| formula | symmetry | system | method | remark | polycrystalline longitudinal elastic wave velocity vl [km/s] | transverse sound velocity vt of the polycrystalline aggregate [km/s] | Debye temperature from elastic wave velocities [K] | expt. |
|---|---|---|---|---|---|---|---|---|
| RuCo₃ | Pm-3m | - | MACE-MPA-0 (machine-learned potential) | - | 6.025 | 3.379 | 492.7 | - |
| Al3Ag | Pm-3m | - | EAM (force field) | - | 5.320 | 2.421 | 317.9 | - |
| caesium lead bromide (CsPbBr₃) | Pm-3m | lattice parameters set to CsPbI₃ values | MACE-MPA-0 (machine-learned potential) | - | 1.870 | 1.143 | 100.3 | - |
| 2H-gold | - | - | DFT-LDA | - | 3.464 | 1.285 | 169.9 | Au (fcc, Fm-3m): Debye temperature 170 K; Au (phase not stated): longitudinal speed of sound 3.24 km/s (bulk (plate) velocity), transverse speed of sound 1.2 km/s (293 K, isotropic solid) |
| RhFeCoSi | F-43m | - | MACE-MPA-0 (machine-learned potential) | - | 6.133 | 2.742 | 399.6 | - |
| ThPt₂ | Fd-3m | lattice parameters set to ThIr₂ values | MACE-MPA-0 (machine-learned potential) | - | 4.057 | 1.789 | 225.0 | - |
| columbium (Nb) | - | - | GFN1-xTB (tight binding) | - | 4.262 | 2.107 | 263.4 | longitudinal speed of sound 4.92 km/s (polycrystal, 293 K), transverse speed of sound 2092 m/s, or 2.092 km/s (293 K), Debye temperature 275 K (bcc, 298 K) |
| Heusler VMn₂Al | Fm-3m | - | MACE-MPA-0 (machine-learned potential) | - | 6.763 | 3.676 | 530.8 | - |
| CsCl-type CaPd | - | - | PET-MAD-S 1.6 (machine-learned potential) | - | 4.089 | 2.051 | 246.6 | - |
| ScZn3B | Pm-3m | - | PET-MAD-S 1.6 (machine-learned potential) | - | 4.184 | 1.118 | 155.7 | - |
| In₂PAs | P3m1 | - | DFT-LDA | doubtful: the k-mesh, or the interpolation on it, may be too coarse | 4.261 | 2.177 | 245.0 | - |
| BaTiO3 | Pm-3m | on the lattice of BaTaO3 | PET-MAD-S 1.6 (machine-learned potential) | - | 6.693 | 4.058 | 558.7 | unstrained BaTiO3 (P4mm): longitudinal speed of sound 5.3 km/s (piezoelectric transducer material), transverse speed of sound 3160 m/s, or 3.16 km/s (298 K, poled ceramic, constant D) |
| Be₅Pd | F-43m | - | CHGNet 0.3.0 (machine-learned potential) | - | 6.196 | 3.213 | 514.0 | - |
| ZnSc₂O₄ spinel | - | - | rigid-ion Morse (force field) | - | 7.821 | 4.154 | 606.3 | - |
| L12 NbCo₃ | - | - | CHGNet 0.3.0 (machine-learned potential) | - | 5.647 | 2.583 | 376.7 | - |
| trigonal elemental selenium | - | - | GGA-PBE | doubtful | 2.112 | 1.260 | 135.2 | longitudinal speed of sound 3350 m/s (293 K), Debye temperature 150 K (hexagonal, determined at low temperature); Se (amorphous): transverse speed of sound 0.96 km/s (290 K) |
| Ru | Fm-3m | - | PET-OMat-S (machine-learned potential) | - | 6.502 | 3.688 | 508.6 | Ru (P63/mmc): longitudinal speed of sound 6.534 km/s (298 K), transverse speed of sound 3668 m/s (polycrystal, 293 K), Debye temperature 600 K (0 K) |
| Al₃P₂As | Imm2 | - | GGA-PBEsol | - | 7.018 | 3.917 | 469.0 | - |
| Al₄PAs₃ | Amm2 | - | GGA-PBE | - | 6.181 | 3.549 | 413.6 | - |
| bct indium metal | - | - | MACE-MPA-0 (machine-learned potential) | doubtful | 2.186 | 0.683 | 77.04 | longitudinal speed of sound 2.56 km/s (polycrystal, 293 K), transverse speed of sound 0.74 km/s (293 K), Debye temperature 108 K (tetragonal, 0 K, calorimetric) |
| WCrO6 | Fm-3m | - | CHGNet 0.3.0 (machine-learned potential) | - | 7.108 | 3.482 | 493.0 | - |
| W6CoCu | Pm-3 | - | EAM (force field) | - | 5.072 | 2.686 | 357.1 | - |
| Ba₂YBiO₆ | Fm-3m | lattice parameters set to Ba₂YNbO₆ values | GGA-PBEsol | - | 6.078 | 3.354 | 452.7 | - |
| Al₂AsSb | Pmm2 | - | GGA-PBEsol | - | 5.135 | 2.874 | 322.0 | - |